compound  space group  system  method  remark  result
2H-calcium digermanide  -  +3% biaxial strain in the (0001) plane  MS2  -  average DOS within approximately ±0.2 eV of the Fermi level 0.123 states/eV per atom
PtAgRh₃  R3m, #160  -  PBE  -  average DOS within approximately ±0.2 eV of the Fermi level 1.536 states/eV per atom
FeMn₃Zn₄  P4/mmm, #123  -  PBE  -  average DOS within approximately ±0.2 eV of the Fermi level 0.620 states/eV per atom; spin polarization P close to the Fermi level -40.90 %; largest local magnetic moment (spin contribution) 2.842 μB
WC-type molybdenum phosphide  -  +1.6% uniaxial strain along [0001], other dimensions held  PBE  -  average DOS within approximately ±0.2 eV of the Fermi level 0.408 states/eV per atom; mean magnitude of the group velocity on the Fermi surface 6.009 10⁵ m/s; E(ε) − E(0) 5.484 meV atom⁻¹; uniaxial stress (+ tensile, − compressive) 7.377 GPa
GaBAsSb  R3m, #160  -  r²SCAN+rVV10  -  average DOS within approximately ±0.2 eV of the Fermi level 0.333 states/eV per atom; mean magnitude of the group velocity on the Fermi surface 9.476 10⁵ m/s
rock-salt tin monophosphide  Fm3̄m, #225  -  PBEsol  -  average DOS within approximately ±0.2 eV of the Fermi level 0.311 states/eV per atom; mean magnitude of the group velocity on the Fermi surface 14.27 10⁵ m/s
TaWMoS₆  P3m1, #156  -  rVV10  -  average DOS within approximately ±0.2 eV of the Fermi level 0.280 states/eV per atom
ZrTiN₂  P4/mmm, #123  +1% uniaxial strain along [001], other dimensions held  PBE  -  average DOS within approximately ±0.2 eV of the Fermi level 0.438 states/eV per atom; E(ε) − E(0) 1.504 meV atom⁻¹; uniaxial stress (+ tensile, − compressive) 4.902 GPa
BaFe₂P₂  I4/mmm, #139  -3% biaxial strain in the (100) plane  PBE  -  average DOS within approximately ±0.2 eV of the Fermi level 0.479 states/eV per atom
MoCrSe6  Pm  -  rVV10  doubtful  average DOS within approximately ±0.2 eV of the Fermi level 0.252 states/eV per atom
ScCu₂  I4/mmm, #139  -  r2SCAN  -  average DOS within approximately ±0.2 eV of the Fermi level 0.352 states/eV per atom; mean magnitude of the group velocity on the Fermi surface 5.395 10⁵ m/s
HfWS₂Se₂  -  freestanding sheet, on the lattice of HfZrS2Se2  PBE  -  average DOS within approximately ±0.2 eV of the Fermi level 0.760 states/eV per atom